r²SCAN run on LiCu3AlSbO6 (space group P312) finished: energy of formation = -1.66 eV per atom
r²SCAN run on Y2BeAl2O7 (space group P-421m) finished: energy of formation = -3.44 eV per atom
r²SCAN run on V7Te (space group Fd-3m) finished: energy of formation = -0.05 eV per atom
r²SCAN run on SrIr2As2 (space group I4/mmm) finished: energy of formation = -0.70 eV per atom
r2SCAN+rVV10 run on KRu4Ga2As2 (space group I4/mmm) finished: energy of formation = -0.26 eV per atom
r²SCAN run on RbKCu2Te2 (space group P-3m1) finished: energy of formation = -0.70 eV per atom
r2SCAN+rVV10 run on SnMoAs22Te12Se24 (space group P1) finished: energy of formation = -0.11 eV per atom
r2SCAN+rVV10 run on TlPt2S3 (space group P-3m1) finished: energy of formation = -0.53 eV per atom